Simulation summary

tetragonal CaCoNiSi2 (I-4m2) | r2SCAN | shortest Co–Si bond length: 2.28 angstrom | shortest Ni–Si bond length: 2.28 angstrom | shortest Ca–Si bond length: 3.06 angstrom